Calculated properties

compound & system & theory & remark & EA [eV] \\
\hline
GeBiSbTe4 & two-dimensional structure, strained +0.5% along both in-plane axes & DFT-PBE & doubtful & 4.97 \\
SnBi2Te4 & sheet & DFT (LDA) & - & 4.47 \\